Calculated properties

Calculations on a B substitutional in Ge (in the q = -1 charge state) with r2SCAN + T-matrix (remark: not checked against measurements) yield a ν_res for phonon scattering of 3.8 THz. Calculations on Sn replacing As in AlAs (in the q = -1 charge state) with PBEsol (partly with r2SCAN force constants) + T-matrix (remark: not checked against measurements; the defect's scattering is probably a little low; a weak resonance can come from the cell's size) yield a ν_res for phonon scattering of 1.9 THz. Calculations on As replacing N in AlN (charge-neutral) with PBEsol (partly with r2SCAN force constants) + T-matrix (remark: not checked against measurements) yield a ν_res for phonon scattering of 3.7 THz. With HSE06 (partly with r2SCAN force constants) + T-matrix, we obtain for Se on Si's site in diamond cubic Si (space group Fd-3m) (charge +2) (remark: not checked against measurements; from a small supercell, whose images affect the defect strongly) a ν_res for phonon scattering of 7.1 THz. Calculations on As in an interstitial position in cubic diamond (C) (q = +2, 1 unpaired spin) with HSE06 (partly with r2SCAN force constants) + T-matrix (remark: not checked against measurements; leaves out scattering by the defect's spin or reorientation; from a small supercell, whose images affect the defect strongly) yield a ν_res for phonon scattering of 6.5 THz. With PBEsol (partly with r2SCAN force constants) + T-matrix, we obtain for Ru replacing B in c-BAs (in the q = +1 charge state) (remark: not checked against measurements; from a small supercell, whose images affect the defect strongly) a ν_res for phonon scattering of 2.8 THz. Calculations on P replacing O in ZnInGaO₄ (space group R3m, no. 160) (ordered approximation, O position with 3 Ga + 1 Zn in the first coordination shell, net defect charge +1, P off-site in the optimized geometry) with HSE06 (partly with r2SCAN force constants) + T-matrix (remark: not checked against measurements; the defect's scattering is probably a little low; a weak resonance can come from the cell's size; the real, disordered material conducts heat much less well) yield a ν_res for phonon scattering of 2.1 THz. Calculations on Au replacing Si in β-SiC (neutral charge state, spin magnetic moment 3 μB) with HSE06 (partly with r2SCAN force constants) + T-matrix (remark: not checked against measurements; leaves out scattering by the defect's spin or reorientation; from a small supercell, whose images affect the defect strongly) yield a ν_res for phonon scattering of 3.0 THz. Calculations on Sn replacing P in InP (in the q = -1 charge state) with HSE06 (partly with r2SCAN force constants) + T-matrix (remark: not checked against measurements; the defect's scattering is probably a little low; a weak resonance can come from the cell's size) yield a ν_res for phonon scattering of 1.5 THz. Calculations on Cd replacing Mg in MgO (charge-neutral) with r2SCAN + T-matrix (remark: not checked against measurements) yield a ν_res for phonon scattering of 4.2 THz. With r2SCAN + T-matrix, we obtain for interstitial F in zinc-blende GaP (space group F-43m) (charge -1) (remark: not checked against measurements; the defect's scattering is probably a little low; a weak resonance can come from the cell's size) a ν_res for phonon scattering of 2.2 THz. Calculations on Hf replacing Ga in monoclinic Ga₂O₃ (Ga_oct site, defect charge +1) with HSE06 (partly with r2SCAN force constants) + T-matrix (remark: not checked against measurements; the defect's scattering is probably a little low; a weak resonance can come from the cell's size) yield a ν_res for phonon scattering of 2.4 THz.